Crystal	Symmetry	Case	Theory	Remark	²⁹Si principal hyperfine coupling constant (smallest in magnitude) [MHz]	Median-magnitude eigenvalue of A(²⁹Si) [MHz]	Largest-magnitude principal value of the ²⁹Si hyperfine tensor [MHz]
4H-SiC	-	Sc_Si-Ga_Si complex, 4H polytype, charge -1, spin 1/2, on the hexagonal site of Si and the quasi-cubic site of Si, about Cs symmetry, nucleus: Si with 4 C at 1.87 to 1.89 Å, 4.51 Å from the atom with the most spin, mean of 2 alike	HSE06	the isotropic part lacks core polarization	-2.14	-2.44	-8.21
Si	-	O_i-Se_Si complex, charge +1, spin 1/2, about Cs symmetry, nucleus: Si with 1 O at 1.60 Å, 2 Si at 2.32 Å and 1 Se at 2.44 Å, 4.09 Å from the atom with the most spin	HSE06	probably depends on the cell's size; the isotropic part lacks core polarization	-6.92	-7.20	-24.5
alpha-quartz SiO2	P3_221, #154	S_O-B_Si complex, charge 0, spin 1/2, about C1 symmetry, nucleus: Si with 3 O at 1.61 Å and 1 S at 2.09 Å, 2.09 Å from the atom with the most spin	HSE06	the isotropic part lacks core polarization	27.1	28.2	28.9